Calculated properties

According to a learned potential, harmonic, on a structure that the potential relaxed and DFT didn't, Co7Ge4 (space group Cmcm) has a lowest zone-center optical phonon frequency (MLIP, imaginary shown as negative) of -26 1/cm, a maximum phonon frequency at Γ from a machine-learned interatomic potential (no NAC) of 337 1/cm, a minimum phonon frequency over cell-doubling q-points with a machine-learned interatomic potential (negative values denote imaginary frequencies) of -34 1/cm, a most negative phonon frequency (MLIP, 0 if no imaginary modes) of -34 1/cm and a MLIP maximum phonon frequency of 339 1/cm. According to a learned potential, harmonic, on a structure that the potential relaxed and DFT didn't, As12 Cd12 Sn1 Sr5 (space group #162) (element: Sn) has a lowest zone-center optical phonon frequency (MLIP, imaginary shown as negative) of 24 1/cm, a maximum phonon frequency at Γ from a machine-learned interatomic potential (no NAC) of 197 1/cm, a minimum phonon frequency over cell-doubling q-points with a machine-learned interatomic potential (negative values denote imaginary frequencies) of 19 1/cm, a most negative phonon frequency (MLIP, 0 if no imaginary modes) of 0 1/cm, a MLIP maximum phonon frequency of 205 1/cm and a MLIP-predicted mean phonon wavenumber of 119 1/cm. At the a learned potential, harmonic, on a structure that the potential relaxed and DFT didn't level, Ba20 Mo1 O42 Sr1 W6 (space group #148) shows a lowest zone-center optical phonon frequency (MLIP, imaginary shown as negative) of -46 1/cm, a maximum phonon frequency at Γ from a machine-learned interatomic potential (no NAC) of 803 1/cm, a minimum phonon frequency over cell-doubling q-points with a machine-learned interatomic potential (negative values denote imaginary frequencies) of -58 1/cm, a most negative phonon frequency (MLIP, 0 if no imaginary modes) of -58 1/cm and a MLIP maximum phonon frequency of 804 1/cm. At the a learned potential, harmonic, on a structure that the potential relaxed and DFT didn't level, Al2 Ni1 Se1 (space group #166) shows a lowest zone-center optical phonon frequency (MLIP, imaginary shown as negative) of 21 1/cm, a maximum phonon frequency at Γ from a machine-learned interatomic potential (no NAC) of 415 1/cm, a minimum phonon frequency over cell-doubling q-points with a machine-learned interatomic potential (negative values denote imaginary frequencies) of 9 1/cm, a most negative phonon frequency (MLIP, 0 if no imaginary modes) of 0 1/cm, a MLIP maximum phonon frequency of 429 1/cm and a MLIP-predicted mean phonon wavenumber of 213 1/cm. At the a learned potential, harmonic, on a structure that the potential relaxed and DFT didn't level, B1 Hf26 (space group #229) shows a lowest zone-center optical phonon frequency (MLIP, imaginary shown as negative) of -90 1/cm, a maximum phonon frequency at Γ from a machine-learned interatomic potential (no NAC) of 323 1/cm, a minimum phonon frequency over cell-doubling q-points with a machine-learned interatomic potential (negative values denote imaginary frequencies) of -80 1/cm, a most negative phonon frequency (MLIP, 0 if no imaginary modes) of -90 1/cm and a MLIP maximum phonon frequency of 324 1/cm. According to a learned potential, harmonic, on a structure that the potential relaxed and DFT didn't, Lu3 Pd2 (space group #47) has a lowest zone-center optical phonon frequency (MLIP, imaginary shown as negative) of 2 1/cm, a maximum phonon frequency at Γ from a machine-learned interatomic potential (no NAC) of 140 1/cm, a minimum phonon frequency over cell-doubling q-points with a machine-learned interatomic potential (negative values denote imaginary frequencies) of -28 1/cm, a most negative phonon frequency (MLIP, 0 if no imaginary modes) of -28 1/cm and a MLIP maximum phonon frequency of 144 1/cm. At the a learned potential, harmonic, on a structure that the potential relaxed and DFT didn't level, Ag47 In1 S24 (space group #38) shows a lowest zone-center optical phonon frequency (MLIP, imaginary shown as negative) of -12 1/cm, a maximum phonon frequency at Γ from a machine-learned interatomic potential (no NAC) of 328 1/cm, a minimum phonon frequency over cell-doubling q-points with a machine-learned interatomic potential (negative values denote imaginary frequencies) of -17 1/cm, a most negative phonon frequency (MLIP, 0 if no imaginary modes) of -17 1/cm and a MLIP maximum phonon frequency of 329 1/cm. At the a learned potential, harmonic, on a structure that the potential relaxed and DFT didn't level, I5 Na1 Sn2 (space group #63) shows a lowest zone-center optical phonon frequency (MLIP, imaginary shown as negative) of 15 1/cm, a maximum phonon frequency at Γ from a machine-learned interatomic potential (no NAC) of 145 1/cm, a minimum phonon frequency over cell-doubling q-points with a machine-learned interatomic potential (negative values denote imaginary frequencies) of 9 1/cm, a most negative phonon frequency (MLIP, 0 if no imaginary modes) of 0 1/cm, a MLIP maximum phonon frequency of 164 1/cm and a MLIP-predicted mean phonon wavenumber of 72 1/cm. At the a learned potential, harmonic, on a structure that the potential relaxed and DFT didn't level, N4 Na1 Si6 (space group #9) shows a lowest zone-center optical phonon frequency (MLIP, imaginary shown as negative) of 71 1/cm, a maximum phonon frequency at Γ from a machine-learned interatomic potential (no NAC) of 1264 1/cm, a minimum phonon frequency over cell-doubling q-points with a machine-learned interatomic potential (negative values denote imaginary frequencies) of 34 1/cm, a most negative phonon frequency (MLIP, 0 if no imaginary modes) of 0 1/cm, a MLIP maximum phonon frequency of 1266 1/cm and a MLIP-predicted mean phonon wavenumber of 494 1/cm. According to a learned potential, harmonic, on a structure that the potential relaxed and DFT didn't, Ba11 Ge1 Mn24 Sb24 (space group #44) (element: Ge) has a lowest zone-center optical phonon frequency (MLIP, imaginary shown as negative) of 23 1/cm, a maximum phonon frequency at Γ from a machine-learned interatomic potential (no NAC) of 208 1/cm, a minimum phonon frequency over cell-doubling q-points with a machine-learned interatomic potential (negative values denote imaginary frequencies) of 21 1/cm, a most negative phonon frequency (MLIP, 0 if no imaginary modes) of 0 1/cm, a MLIP maximum phonon frequency of 208 1/cm and a MLIP-predicted mean phonon wavenumber of 113 1/cm. According to a learned potential, harmonic, on a structure that the potential relaxed and DFT didn't, LiCa7Mg15GaO24 (space group P3m1) has a lowest zone-center optical phonon frequency (MLIP, imaginary shown as negative) of 89 1/cm, a maximum phonon frequency at Γ from a machine-learned interatomic potential (no NAC) of 667 1/cm, a minimum phonon frequency over cell-doubling q-points with a machine-learned interatomic potential (negative values denote imaginary frequencies) of 55 1/cm, a most negative phonon frequency (MLIP, 0 if no imaginary modes) of 0 1/cm, a MLIP maximum phonon frequency of 707 1/cm and a MLIP-predicted mean phonon wavenumber of 364 1/cm. According to a learned potential, harmonic, on a structure that the potential relaxed and DFT didn't, C1 La32 Te23 (space group #82) (element: C) has a lowest zone-center optical phonon frequency (MLIP, imaginary shown as negative) of 41 1/cm, a maximum phonon frequency at Γ from a machine-learned interatomic potential (no NAC) of 313 1/cm, a minimum phonon frequency over cell-doubling q-points with a machine-learned interatomic potential (negative values denote imaginary frequencies) of 27 1/cm, a most negative phonon frequency (MLIP, 0 if no imaginary modes) of 0 1/cm, a MLIP maximum phonon frequency of 313 1/cm and a MLIP-predicted mean phonon wavenumber of 109 1/cm.